DFT results

With r²SCAN, we obtain for tetragonal AgAuMg2 [No. 123] (remark: doubtful: the cell and its end members may not have kept one structure) a mixing enthalpy with respect to Pm-3m MgAu and Pm-3m MgAg of -5.903 meV atom⁻¹.